{"formula": "orthorhombic Cs3RbSb2F10", "sg": "Amm2", "xc": "GGA-PBEsol", "static dielectric constant": 8.1}
{"formula": "orthorhombic K2MgH3F", "sg": "Immm", "xc": "r²SCAN", "static dielectric constant": 6.9}
{"formula": "monoclinic NaLiZnSnSe4", "sg": "Pc", "xc": "GGA-PBEsol", "static dielectric constant": 8.6}
{"formula": "Rb2Na2SeTe", "sg": "P4mm", "xc": "GGA-PBEsol", "static dielectric constant": 8.9}
{"formula": "orthorhombic ordered AgBr0.5Cl0.5", "sg": "Cmmm", "case": "lattice fixed to that of Na2BrCl", "xc": "GGA-PBEsol", "remark": "doubtful", "static dielectric constant": 12.0}
{"formula": "orthorhombic In2Al3As3P2", "sg": "Imm2", "case": "external pressure of 6 GPa", "xc": "GGA-PBEsol", "remark": "doubtful", "static dielectric constant": 11.9}
{"formula": "rhombohedral FrKI2", "sg": "R-3m", "case": "-3% biaxial strain parallel to (0001)", "xc": "r²SCAN", "static dielectric constant": 5.1}
{"formula": "wurtzite boron monoarsenide", "sg": "P6_3mc", "case": "external pressure of 8 GPa", "xc": "GGA-PBEsol", "static dielectric constant": 9.7}
{"formula": "tetragonal HfGeO4 (hafnium germanate)", "sg": "I-4m2", "xc": "r²SCAN+D3(BJ)", "static dielectric constant": 12.0}
{"formula": "monoclinic Ba2SiSe5", "sg": "Cm", "xc": "r²SCAN", "static dielectric constant": 13.7}
{"formula": "Ag2CdSiS2Se2", "sg": "Fmm2", "xc": "GGA-PBEsol", "remark": "doubtful", "static dielectric constant": 11.3}
{"formula": "monoclinic ordered Mg0.75Zn0.25Cl2", "sg": "C2", "xc": "r²SCAN", "remark": "doubtful: it relaxed to a cell whose proportions differ from the given one's by over 8%", "static dielectric constant": 4.2}
{"formula": "YSeF", "sg": "P63mc", "xc": "PBEsol+D3(BJ)", "static dielectric constant": 12.2}
{"formula": "Cs2CaCd2Se4", "sg": "C2/m", "case": "-3% biaxial strain in the (010) plane, other dimensions held", "xc": "r²SCAN", "static dielectric constant": 9.5}
{"formula": "rhombohedral ordered Rb2S0.5Se0.5", "sg": "R-3m", "xc": "GGA-PBEsol", "static dielectric constant": 6.3}
{"formula": "trigonal Rb2SnCl6 (rubidium hexachlorostannate(IV))", "sg": "P-3m1", "xc": "r²SCAN", "static dielectric constant": 7.0}
{"formula": "monoclinic AlInSi2O7", "sg": "C2", "xc": "GGA-PBEsol", "static dielectric constant": 12.7}
{"formula": "orthorhombic Ba2Mg2Se3S", "sg": "Pmm2", "xc": "GGA-PBEsol", "static dielectric constant": 14.2}
{"formula": "hexagonal CaSiTeO6", "sg": "P-6c2", "xc": "GGA-PBEsol", "static dielectric constant": 9.4}
{"formula": "monoclinic Na4H2O2BrCl", "sg": "Pm", "xc": "r²SCAN", "static dielectric constant": 6.5}
{"formula": "tetragonal AlP (aluminum monophosphide)", "sg": "P4_2/mnm", "case": "-3% biaxial strain parallel to (100)", "measured": "unstrained AlP (zincblende, F-43m): static permittivity = 9.8 (298 K)", "xc": "r²SCAN", "static dielectric constant": 9.5}
{"formula": "BaHgF4", "sg": "P4/mmm", "xc": "GGA-PBEsol", "static dielectric constant": 11.2}
{"formula": "tetragonal CsRb2ReO4", "sg": "I-4", "xc": "r²SCAN", "static dielectric constant": 8.1}
{"formula": "triclinic LaTeO3F", "sg": "P-1", "xc": "GGA-PBEsol", "static dielectric constant": 9.5}
{"formula": "orthorhombic MgZn2S3", "sg": "Cmc2_1", "xc": "GGA-PBEsol", "static dielectric constant": 8.1}
{"formula": "rhombohedral MgCd2Zn2Se5", "sg": "R3m", "xc": "GGA-PBEsol", "remark": "doubtful", "static dielectric constant": 10.0}
{"formula": "rhombohedral YWN3", "sg": "R3c", "case": "external pressure of 5 GPa", "xc": "r²SCAN", "static dielectric constant": 70.0}
{"formula": "Rb4I3BrF4", "sg": "Amm2", "case": "+1% uniaxial strain along [001]", "xc": "GGA-PBEsol", "static dielectric constant": 9.6}
{"formula": "rhombohedral CsTlO2", "sg": "R-3m", "case": "-2.25% equibiaxial strain in (0001), other strain components zero", "xc": "GGA-PBEsol", "static dielectric constant": 15.1}
{"formula": "LiNbO3-type ZnSnO3", "sg": "R3c", "case": "+3% biaxial strain in the (11-20) plane, other dimensions held", "xc": "GGA-PBEsol", "remark": "doubtful", "static dielectric constant": 21.4}
{"formula": "triclinic InGaSb2O8", "sg": "P-1", "xc": "r²SCAN+D3(BJ)", "static dielectric constant": 12.2}
{"formula": "trigonal HfTi2GeC4", "sg": "P3m1", "xc": "GGA-PBEsol", "remark": "doubtful", "static dielectric constant": 28.0}